Calculated properties

1. BaHfTe3 (space group Pnma), La on Ba's site: the study of a defect (r2SCAN+rVV10, against HSE06's band edges) defect formation enthalpy at mid-gap E_F under the growth conditions most favourable to the defect -0.50 eV